Calculated properties

CsRbIn2I6 (Cm) by DFT (PBEsol) → energy of formation -1.09 eV/atom
monoclinic AlIn₃NP₂As (Pm) by r2SCAN meta-GGA → energy of formation -0.27 eV/atom
monoclinic Ta₂GeSi₃ (C2) by MACE-MPA-0 (machine-learned potential) → energy of formation -0.39 eV/atom
trigonal Sn₄S₂Se₅Te (P3m1) by r2SCAN+rVV10 → energy of formation -0.42 eV/atom
trigonal Cd₃Zn₃S₄Se₂ (P3m1) by DFT-LDA → energy of formation -0.69 eV/atom
Sc4IrAu (P4/mmm) by TM → energy of formation -0.50 eV/atom
rhombohedral ZnHg₃SeTe₃ (R3m) by DFT (PBEsol) → energy of formation -0.22 eV/atom
Bi3AsS6 (R3m) by MACE-MPA-0+D3(BJ) (machine-learned potential) → energy of formation -0.39 eV/atom
MgScAlHfN4 (P2/m) by r2SCAN meta-GGA → energy of formation -1.62 eV/atom
trigonal ScPd₂Zn₂ (P3̄m1) by r2SCAN meta-GGA → energy of formation -0.56 eV/atom
orthorhombic Ir₂PtZn₄ (Cmmm) by SevenNet-l3i5 (machine-learned potential) → energy of formation -0.30 eV/atom
InGa5P3Bi3 (P3m1) by PET-OMat-S (machine-learned potential) → energy of formation -0.03 eV/atom
cubic SrPt₄In (F4̄3m) by DFT (PBEsol) → energy of formation -0.61 eV/atom
monoclinic Pb₄Hg₂S₃Se₃ (C2/m) by LAK (remark: doubtful: it includes the strain energy of another functional's geometry) → energy of formation -0.42 eV/atom
trigonal AuSnSb (P3m1) by vdW-DF-cx → energy of formation -0.01 eV/atom
trigonal Cd₃Se₂Te (P3m1) by HSE06 hybrid DFT → energy of formation -0.68 eV/atom
TiTaS3Se (P3m1) by r2SCAN-L (remark: doubtful: it includes the strain energy of another functional's geometry) → energy of formation -1.26 eV/atom
Cu2AgZn (P4/mmm) by r2SCAN+rVV10 → energy of formation 0.01 eV/atom
rhombohedral CdAlSbSe (R3m) by DFT-LDA → energy of formation -0.38 eV/atom
monoclinic Cs₂KInCl₄ (P2/m) by revTPSS (remark: doubtful: it includes the strain energy of another functional's geometry) → energy of formation -1.68 eV/atom
rhombohedral Sc₃InS₆ (R3) by HSE06 hybrid DFT → energy of formation -1.73 eV/atom
orthorhombic Ta₂MoSi₆ (C222) by mBEEF (remark: doubtful: it includes the strain energy of another functional's geometry) → energy of formation -0.35 eV/atom
orthorhombic Li₃Zr₃PdPt₂Ga₃ (Imm2) by optB88-vdW (remark: doubtful: it includes the strain energy of another functional's geometry) → energy of formation -0.76 eV/atom
Ba2CdIn2O6 (C2/m) by r2SCAN meta-GGA → energy of formation -1.83 eV/atom
hexagonal ZrPtZn (P6̄2m) by PBEsol+SOC (remark: doubtful: it includes the strain energy of another functional's geometry) → energy of formation -0.81 eV/atom
cubic Pt₂CuAl (Fm3̄m) by r2SCAN meta-GGA → energy of formation -0.71 eV/atom
rhombohedral SrMg₂Pt (R3m) by r2SCAN+SOC → energy of formation -0.52 eV/atom
tetragonal SrIn₂Se₄ (I422) by r2SCAN meta-GGA → energy of formation -1.17 eV/atom
In2Te5 (C2/m) by rVV10 → energy of formation -0.19 eV/atom; vs measured: In2Te5 (phase not stated): formation enthalpy = -191.7 kJ/mol
PtTeCl2 (P21/m) by rev-vdW-DF2 (remark: doubtful: it relaxed to a cell whose proportions differ from the given one's by over 8%) → energy of formation -0.52 eV/atom
cubic TaRuFe₄ (F4̄3m) by r2SCAN meta-GGA (remark: doubtful) → energy of formation -0.06 eV/atom
rhombohedral Hf₂InC (R3̄m) by HSE06 hybrid DFT → energy of formation -0.80 eV/atom